Simulation summary

| compound | symmetry | case | theory | remark | work function [eV] | lab value |
|---|---|---|---|---|---|---|
| MoIr2 | I41/amd | (001) surface, 17.3 Å film | r²SCAN+SOC | - | 5.00 | - |
| La3Ga2Ge4 (lanthanum gallium germanide) | - | (001) film, roughly 8 angstroms thick, using the ordered phase's crystallographic axes, outermost gallium atoms replaced by zinc | DFT (PBEsol) | - | 3.81 | - |
| HfTiS4 (hafnium titanium sulfide) | - | Nb on the Hf site in a sheet, site fraction 1/6 | mBEEF | doubtful | 5.77 | - |
| Au-Ag compound Au7Ag2 | P-31m, no. 162 | (0001) facet, 14.2 Å thick film | DFT (r2SCAN) | doubtful | 5.05 | - |
| rutile MoO2 | P42/mnm | (110) surface, 13.1 Å film | DFT (r2SCAN) | - | 4.37 | MoO2 (P21/c): work function 5.9 eV (photoemission spectroscopy) |
| Hf-Ta-Rh compound Hf3TaRh2 | P4/mmm, no. 123 | (1 1 0) facet, 4.6 Å thick film | r²SCAN+SOC | - | 3.99 | - |
| PdNi2InSb (palladium nickel indium antimonide) | P3m1, no. 156 | (11-20) facet, 6.3 Å thick film | DFT (r2SCAN) | - | 4.56 | - |
| Cu-Zn-Al compound CuZn2Al | - | (100) film, roughly 9 angstroms thick, using the ordered phase's crystallographic axes, outermost aluminum atoms replaced by gallium | DFT (r2SCAN) | - | 4.52 | - |
| CaWF6 | Fm-3m | (110) surface, 8.9 Å film | TM | - | 3.15 | - |
| Ca-Y-Ir-Ga compound CaYIr2Ga | Imm2, no. 44 | (1 0 0) facet, 10.1 Å thick film | DFT (r2SCAN) | - | 3.32 | - |
| TiZrAs2Te2 | Imm2, no. 44 | (1 0 0) facet, 5.4 Å thick film | DFT (PBEsol) | - | 4.15 | - |
| Mg-Ag-Cu compound Mg4AgCu | I422, no. 97 | (1 0 0) facet, 16.2 Å thick film | HISS | - | 3.52 | - |
| Sc2ZrIn | I-4m2 | (100) surface, 8.7 Å film | DFT (r2SCAN) | - | 3.52 | - |
| Sc-Hf-Pt compound ScHf3Pt2 | - | (110) film, roughly 8 angstroms thick, using the ordered phase's crystallographic axes, outermost scandium atoms replaced by titanium | hybrid DFT (HSE06) | - | 3.59 | - |
| Hf5CN4 | C2/m, no. 12 | (1 1 0) facet, 9.1 Å thick film | r²SCAN+SOC | - | 3.52 | - |
| Hf-Pt-Pd compound HfPtPd2 | I4/mmm, no. 139 | (1 0 0) facet, 9.9 Å thick film | BEEF-vdW | - | 4.51 | - |
| MgCoGe (magnesium cobalt germanide) | P4/nmm, no. 129 | (1 0 0) facet, 9.6 Å thick film | HISS | - | 4.19 | - |
| Mo-Pt-Pd compound MoPt3Pd3 | P63/m, no. 176 | (0001) facet, 11.2 Å thick film | DFT (PBEsol) | - | 5.29 | - |
| Ca-Sn compound Ca3Sn | P63/mmc, no. 194 | (0001) facet, 5.6 Å thick film | r²SCAN+D3(BJ) | - | 3.12 | - |
| Ni-Au-In compound Ni3Au2In2 | R-3m, no. 166 | (0001) facet, 13.3 Å thick film | DFT (PBEsol) | - | 4.62 | - |
| PtGeTe | Pca21, no. 29 | (0 1 0) facet, 12.6 Å thick film | DFT (LDA) | - | 5.23 | - |
| La-Hg compound LaHg2 | P6/mmm, no. 191 | (11-20) facet, 5.0 Å thick film | DFT (r2SCAN) | - | 3.65 | - |
| ZrZn3 | P63/mmc | (0001) surface, 6.5 Å film | DFT (LDA) | - | 4.28 | - |
| SrRhSn | P4/nmm | (100) surface, 9.0 Å film | WC | - | 3.12 | - |